Computed values

B3LYP-D4/C-PCM predicts that the intermediate in the aqueous cleavage of the Ge-O bond of Ge(OH)3-OSiH3 (a cluster model of SiGe's oxide) by HF2⁻ (2 further explicit waters, etchant at 1 mol/L, associative path; at this point: adduct) has a d(Ge–O) for the bond to the leaving group of 1.801 angstrom, a new-bond length d(Ge–F) of 1.895 angstrom and an angle between the newly bound group and the leaving group at the reaction center of 89 °.